a-In-Zn-O (cation ratio In:Zn = 1:1), O atom (bonded to 2 In and 2 Zn; 3.32 Å from the defect) at an O vacancy (charge +2; the missing O was bonded to 4 In; nearest metals In at 1.7 Å, In at 2.5 Å, In at 2.7 Å, In at 2.7 Å and Zn at 3.5 Å) by r²SCAN (remark: such values missed their lab check; a learned potential made the glass; the structure isn't a minimum in HSE06) → quadrupole coupling C_Q of ¹⁷O -3.95 MHz, field-gradient asymmetry η 0.41
amorphous In-Ga-Zn oxide (In:Ga:Zn = 1:4:1), O atom (bonded to 3 Ga; 2.69 Å from the defect) at an O vacancy holding one H (charge -1; as H on metal; the missing O was bonded to 1 In and 2 Ga; nearest metals In at 1.7 Å, Ga at 1.9 Å, Ga at 1.9 Å, Ga at 3.2 Å and Ga at 3.6 Å) by r²SCAN (remark: such values missed their lab check; a learned potential made the glass; metals trap two of the electrons, and in HSE06 such forms are almost never as stable as charge +1) → quadrupole coupling C_Q of ¹⁷O 5.75 MHz, field-gradient asymmetry η 0.25
a-InGaZnO (In:Ga:Zn = 1:1:4), O atom (bonded to 2 Ga and 1 Zn; 2.69 Å from the defect) at an O vacancy (charge 0; the missing O was bonded to 2 Ga and 2 Zn; nearest metals Ga at 1.5 Å, Ga at 1.6 Å, Zn at 2.5 Å, Zn at 2.8 Å and Zn at 3.3 Å) by HSE06 on r2SCAN geometries (remark: such values missed their lab check; a learned potential made the glass; includes a lasting rearrangement of the glass) → quadrupole coupling C_Q of ¹⁷O 6.02 MHz
a-InGaZnO (In:Ga:Zn = 2:3:1), O atom (bonded to 2 In and 1 Ga; 3.16 Å from the defect) at an O vacancy holding two H (charge +2; as one H on metal and a hydroxyl; the missing O was bonded to 2 In and 1 Ga; nearest metals Ga at 1.8 Å, In at 2.1 Å, In at 2.5 Å, Ga at 2.9 Å and Zn at 3.1 Å) by HSE06 on r2SCAN geometries (remark: such values missed their lab check; a learned potential made the glass) → quadrupole coupling C_Q of ¹⁷O 4.48 MHz
amorphous Ga-Zn oxide (Ga:Zn = 2:1), O atom (bonded to 2 Ga and 1 Zn; 2.69 Å from the defect) at interstitial H (charge -1; as H on metal; nearest metals Ga at 1.5 Å, Ga at 2.5 Å, Ga at 2.8 Å, Ga at 3.0 Å and Ga at 3.1 Å) by r²SCAN (remark: such values missed their lab check; a learned potential made the glass; usually not the lowest form at this charge) → quadrupole coupling C_Q of ¹⁷O 4.93 MHz, field-gradient asymmetry η 0.60
a-In-Ga-O (cation ratio In:Ga = 3:1), O atom (bonded to 1 In and 2 Ga at 1.83 to 2.15 Å), pristine structure from quench run 8 by LAK on r2SCAN geometries (remark: such values missed their lab check; a learned potential made the glass) → quadrupole coupling C_Q of ¹⁷O 4.57 MHz
a-Ga-Zn-O (cation ratio Ga:Zn = 1:2), O atom (bonded to 2 Ga and 2 Zn at 1.90 to 2.05 Å), pristine structure from quench run 6 by LAK on r2SCAN geometries (remark: such values missed their lab check; a learned potential made the glass) → quadrupole coupling C_Q of ¹⁷O 2.64 MHz
a-In-Ga-O (cation ratio In:Ga = 1:2), O atom (bonded to 1 In and 2 Ga; 2.43 Å from the defect) at an O vacancy holding two H (charge +2; as one H on metal and a hydroxyl; the missing O was bonded to 3 Ga; nearest metals Ga at 1.8 Å, Ga at 2.3 Å, Ga at 2.7 Å, Ga at 3.0 Å and Ga at 3.0 Å) by LAK on r2SCAN geometries (remark: such values missed their lab check; a learned potential made the glass) → quadrupole coupling C_Q of ¹⁷O 5.56 MHz
amorphous InGaZnO4 with a low mass density of 5.24 g cm⁻³, O atom (bonded to 1 Ga and 2 Zn; 3.21 Å from the defect) at interstitial H (charge +1; as a hydroxyl; nearest metals Ga at 2.4 Å, In at 2.6 Å, Zn at 2.7 Å, Ga at 2.9 Å and Zn at 3.4 Å) by r²SCAN (remark: such values missed their lab check; a learned potential made the glass) → quadrupole coupling C_Q of ¹⁷O 4.66 MHz, field-gradient asymmetry η 0.41
a-InGaZnO (In:Ga:Zn = 5:1:3), O atom (neighbours Zn at 1.88 Å (which has 3 O), Zn at 2.05 Å (5 O), In at 2.07 Å (4 O); H at 2.26 Å; 2.26 Å from the defect) at an O vacancy with one H 3.8 Å away (charge -1; as H on metal; the missing O was bonded to 1 Ga and 2 Zn; the metals nearest to the vacant site are In at 1.6 Å, In at 1.8 Å, Zn at 1.9 Å, Zn at 3.5 Å and In at 3.6 Å) by r²SCAN (remark: such values missed their lab check; a learned potential made the glass; it may ionize in a larger cell; metals trap two of the electrons, and in HSE06 such forms are almost never as stable as charge +1) → quadrupole coupling C_Q of ¹⁷O 4.88 MHz, field-gradient asymmetry η 0.54
a-In-Zn-O (cation ratio In:Zn = 2:1), O atom (bonded to 2 In and 1 Zn at 1.98 to 2.16 Å), pristine structure from quench run 4 by LAK on r2SCAN geometries (remark: such values missed their lab check; a learned potential made the glass) → quadrupole coupling C_Q of ¹⁷O 5.00 MHz
a-In-Zn-O (cation ratio In:Zn = 1:5), O atom (bonded to 1 In and 3 Zn; 2.70 Å from the defect) at an O vacancy (charge 0; the missing O was bonded to 1 In and 3 Zn; nearest metals In at 2.1 Å, Zn at 2.2 Å, Zn at 2.5 Å, Zn at 2.7 Å and Zn at 3.1 Å) by r²SCAN (remark: such values missed their lab check; a learned potential made the glass; it may ionize in a larger cell) → quadrupole coupling C_Q of ¹⁷O -1.86 MHz, field-gradient asymmetry η 0.60
a-Ga-Zn-O (cation ratio Ga:Zn = 1:5), O atom (bonded to 4 Zn; 3.51 Å from the defect) at interstitial H (charge -1; as a hydroxyl; nearest metals Zn at 2.5 Å, Zn at 2.5 Å, Zn at 3.3 Å, Zn at 3.4 Å and Zn at 3.6 Å) by LAK on r2SCAN geometries (remark: such values missed their lab check; a learned potential made the glass; it may ionize in a larger cell; metals trap two of the electrons, and in HSE06 such forms are almost never as stable as charge +1) → quadrupole coupling C_Q of ¹⁷O 1.61 MHz
a-In-Zn-O (cation ratio In:Zn = 1:2), O atom (bonded to 2 In and 2 Zn; 3.09 Å from the defect) at an O vacancy holding one H (charge -1; as H on metal; the missing O was bonded to 5 Zn; nearest metals Zn at 1.8 Å, Zn at 1.9 Å, Zn at 2.1 Å, Zn at 2.2 Å and Zn at 2.3 Å) by r²SCAN (remark: such values missed their lab check; a learned potential made the glass; it may ionize in a larger cell; metals trap two of the electrons, and in HSE06 such forms are almost never as stable as charge +1) → quadrupole coupling C_Q of ¹⁷O -1.93 MHz, field-gradient asymmetry η 0.54
a-InGaZnO (In:Ga:Zn = 2:1:2), O atom (bonded to 1 In and 3 Zn; 3.65 Å from the defect) at interstitial H (charge +1; as a hydroxyl; nearest metals Zn at 2.5 Å, Ga at 2.5 Å, Zn at 2.5 Å, In at 2.7 Å and In at 2.7 Å) by r²SCAN (remark: such values missed their lab check; a learned potential made the glass; includes a lasting rearrangement of the glass) → quadrupole coupling C_Q of ¹⁷O -2.00 MHz, field-gradient asymmetry η 0.20
a-InGaZnO (In:Ga:Zn = 4:2:3), O atom (bonded to 3 In and 1 Zn; 3.63 Å from the defect) at an O vacancy with one H 3.4 Å away (charge -1; as H on metal; the missing O was bonded to 1 In, 1 Ga and 2 Zn; the metals nearest to the vacant site are In at 1.4 Å, In at 2.1 Å, In at 2.1 Å, Zn at 3.0 Å and Ga at 3.4 Å) by HSE06 on r2SCAN geometries (remark: such values missed their lab check; a learned potential made the glass; metals trap two of the electrons, and in HSE06 such forms are almost never as stable as charge +1) → quadrupole coupling C_Q of ¹⁷O -2.57 MHz
a-In-Zn-O (cation ratio In:Zn = 5:1), O atom (bonded to 4 In at 2.14 to 2.22 Å) (the higher in coupling of 2 such), pristine structure from quench run 3 by LAK on r2SCAN geometries (remark: such values missed their lab check; a learned potential made the glass) → quadrupole coupling C_Q of ¹⁷O 1.71 MHz
a-InGaZnO (In:Ga:Zn = 1:2:1), O atom (bonded to 2 Ga and 1 Zn; 3.43 Å from the defect) at an O vacancy (charge 0; the missing O was bonded to 2 Ga and 1 Zn; nearest metals Ga at 1.6 Å, Ga at 1.9 Å, Zn at 2.6 Å, Ga at 3.0 Å and Ga at 3.1 Å) by LAK on r2SCAN geometries (remark: such values missed their lab check; a learned potential made the glass) → quadrupole coupling C_Q of ¹⁷O 5.07 MHz
a-In-Ga-O (cation ratio In:Ga = 2:1), O atom (neighbours Ga at 1.95 Å (which has 5 O), In at 2.11 Å (5 O), Ga at 2.17 Å (4 O), In at 2.26 Å (6 O); 2.43 Å from the defect) at an O vacancy with one H 2.8 Å away (charge -1; as H on metal; the missing O was bonded to 2 In and 2 Ga; the metals nearest to the vacant site are In at 1.8 Å, Ga at 1.9 Å, In at 2.2 Å, Ga at 2.5 Å and Ga at 3.6 Å) by LAK on r2SCAN geometries (remark: such values missed their lab check; a learned potential made the glass; metals trap two of the electrons, and in HSE06 such forms are almost never as stable as charge +1; includes a lasting rearrangement of the glass) → quadrupole coupling C_Q of ¹⁷O 2.36 MHz, field-gradient asymmetry η 0.77
a-InGaZnO (In:Ga:Zn = 10:1:1), O atom (bonded to 3 In at 2.03 to 2.17 Å), pristine structure from quench run 7 by r2SCAN with semicore states (remark: such values missed their lab check; a learned potential made the glass) → quadrupole coupling C_Q of ¹⁷O 4.08 MHz
a-InGaZnO (In:Ga:Zn = 4:1:1), O atom (neighbours In at 2.04 Å (which has 4 O), In at 2.07 Å (5 O), In at 2.15 Å (5 O); 2.82 Å from the defect) at interstitial H (charge -1; as H on metal; nearest metals Zn at 1.7 Å, In at 1.8 Å, Ga at 2.8 Å, In at 3.3 Å and In at 3.4 Å) by LAK on r2SCAN geometries (remark: such values missed their lab check; a learned potential made the glass; usually not the lowest form at this charge) → quadrupole coupling C_Q of ¹⁷O 4.69 MHz, field-gradient asymmetry η 0.46
a-In-Zn-O (cation ratio In:Zn = 1:3), O atom (of a hydroxyl; neighbours Zn at 2.03 Å (which has 4 O), Zn at 2.11 Å (3 O), Zn at 2.16 Å (4 O); H at 0.969 Å; 0.97 Å from the defect) at interstitial H (charge -1; as a hydroxyl; nearest metals Zn at 2.4 Å, Zn at 2.4 Å, Zn at 2.7 Å, Zn at 2.8 Å and Zn at 2.9 Å) by HSE06 on r2SCAN geometries (remark: such values missed their lab check; a learned potential made the glass; it may ionize in a larger cell; metals trap two of the electrons, and in HSE06 such forms are almost never as stable as charge +1; includes a lasting rearrangement of the glass) → quadrupole coupling C_Q of ¹⁷O -6.96 MHz, field-gradient asymmetry η 0.55
a-InGaZnO (In:Ga:Zn = 2:1:1), O atom (bonded to 2 In, 1 Ga and 1 Zn; 2.57 Å from the defect) at an O vacancy holding one H (charge -1; as H on metal; the missing O was bonded to 1 In, 1 Ga and 1 Zn; nearest metals Ga at 1.5 Å, In at 1.9 Å, Zn at 2.4 Å, Ga at 3.4 Å and Ga at 3.6 Å) by HSE06 on r2SCAN geometries (remark: such values missed their lab check; a learned potential made the glass; it may ionize in a larger cell; metals trap two of the electrons, and in HSE06 such forms are almost never as stable as charge +1) → quadrupole coupling C_Q of ¹⁷O -2.51 MHz
a-InGaZnO (In:Ga:Zn = 3:2:1), O atom (bonded to 1 Ga and 2 Zn; 3.80 Å from the defect) at an O vacancy holding two H (charge +2; as one H on metal and a hydroxyl; the missing O was bonded to 2 In and 1 Ga; nearest metals In at 2.0 Å, In at 2.1 Å, Ga at 2.8 Å, Ga at 3.0 Å and Ga at 3.4 Å) by r²SCAN (remark: such values missed their lab check; a learned potential made the glass) → quadrupole coupling C_Q of ¹⁷O 5.45 MHz, field-gradient asymmetry η 0.57
a-InGaZnO (In:Ga:Zn = 3:1:1), O atom (of a hydroxyl; neighbours Zn at 2.01 Å (which has 4 O), In at 2.12 Å (4 O), Zn at 2.18 Å (5 O); H at 1.013 Å; 1.01 Å from the defect) at interstitial H (charge -1; as a hydroxyl; nearest metals In at 2.3 Å, Zn at 2.3 Å, Zn at 2.6 Å, In at 2.7 Å and In at 2.8 Å) by r²SCAN (remark: such values missed their lab check; a learned potential made the glass; it may ionize in a larger cell; metals trap two of the electrons, and in HSE06 such forms are almost never as stable as charge +1; the sign means little, as η is near 1) → quadrupole coupling C_Q of ¹⁷O -3.09 MHz, field-gradient asymmetry η 0.95
a-InGaZnO (In:Ga:Zn = 1:1:2), O atom (bonded to 1 Ga and 2 Zn; to 2 Ga and 1 Zn without the defect; 3.49 Å from the defect) at interstitial H (charge +1; as a hydroxyl; nearest metals Ga at 2.5 Å, Zn at 2.6 Å, Ga at 2.7 Å, In at 2.7 Å and In at 2.8 Å) by LAK on r2SCAN geometries (remark: such values missed their lab check; a learned potential made the glass; includes a lasting rearrangement of the glass) → quadrupole coupling C_Q of ¹⁷O 4.96 MHz
a-In-Ga-O (cation ratio In:Ga = 1:5), O atom (bonded to 1 In and 3 Ga at 1.83 to 2.62 Å), pristine structure from quench run 5 by LAK on r2SCAN geometries (remark: such values missed their lab check; a learned potential made the glass) → quadrupole coupling C_Q of ¹⁷O 3.86 MHz
a-Ga-Zn-O (cation ratio Ga:Zn = 1:1), O atom (bonded to 1 Ga and 2 Zn; 3.44 Å from the defect) at an O vacancy holding two H (charge +2; as one H on metal and a hydroxyl; the missing O was bonded to 2 Ga and 1 Zn; nearest metals Zn at 1.7 Å, Ga at 1.8 Å, Ga at 3.0 Å, Ga at 3.1 Å and Ga at 3.6 Å) by HSE06 on r2SCAN geometries (remark: such values missed their lab check; a learned potential made the glass; includes a lasting rearrangement of the glass) → quadrupole coupling C_Q of ¹⁷O 4.29 MHz
amorphous In-Ga-Zn oxide (In:Ga:Zn = 2:1:3), O atom (bonded to 4 In at 2.14 to 2.30 Å), defect-free, quenched sample 4 by LAK on r2SCAN geometries (remark: such values missed their lab check; a learned potential made the glass) → quadrupole coupling C_Q of ¹⁷O 2.17 MHz
amorphous In-Ga-Zn oxide (In:Ga:Zn = 3:1:2), O atom (bonded to 1 In, 2 Ga and 1 Zn; 2.49 Å from the defect) at an O vacancy with one H 2.3 Å away (charge -1; as H on metal; the missing O was bonded to 3 In and 1 Ga; the metals nearest to the vacant site are Ga at 1.8 Å, In at 2.1 Å, In at 2.3 Å, In at 2.7 Å and Zn at 3.0 Å) by HSE06 on r2SCAN geometries (remark: such values missed their lab check; a learned potential made the glass; the structure isn't a minimum in HSE06; it may ionize in a larger cell; metals trap two of the electrons, and in HSE06 such forms are almost never as stable as charge +1) → quadrupole coupling C_Q of ¹⁷O -4.01 MHz